DFT results

[DFT (PBEsol)] ZnInNO in Pca2_1 (remark: doubtful: the gap is so narrow that the bands may be crossed or inverted): calculated band gap = 0.13 eV
[HSE06 hybrid DFT] ordered AgAl0.25Ga0.75Te2 in P1: calculated band gap = 1.39 eV
[HSE06 hybrid DFT] Ag2CdSiSe2Te2 in Fmm2: calculated band gap = 0.89 eV
[rev-vdW-DF2] Ge6SnTe8 in R-3, 2D sheet, 1 ML (remark: doubtful: the gap is so narrow that the bands may be crossed or inverted): calculated band gap = 0.11 eV
[GAM] Nb3FeNi in Fmmm: calculated band gap = 0.00 eV
[r²SCAN+rVV10] Ti4Fe5Ga in P4/mmm, (110) surface, 8.2 Å film (remark: doubtful): calculated band gap = 0.00 eV
[HSE06 hybrid DFT] CaYAgS3 in P21/m: calculated band gap = 1.96 eV
[HISS] K2LiScCl6 (1 0 0) surface in I4/m, film thickness 6.9 Å: calculated band gap = 6.34 eV
[DFT (PBEsol)] Cs2AgAuBr3Cl3 in Fmm2: calculated band gap = 0.43 eV
[HSE06 hybrid DFT] Ca5Zn4Ge in P4/mmm, (110) surface, 10.1 Å film: calculated band gap = 0.00 eV
[r2SCAN meta-GGA] NbAu4Ag (1 1 0) surface in P4/mmm, film thickness 4.1 Å: calculated band gap = 0.00 eV
[r2SCAN meta-GGA] orthorhombic Ti3Sn (0 1 0) surface, film thickness 5.2 Å: calculated band gap = 0.00 eV